PaPuMoO6 (P-31c) by r2SCAN+U => μ_0M_s 0.63 T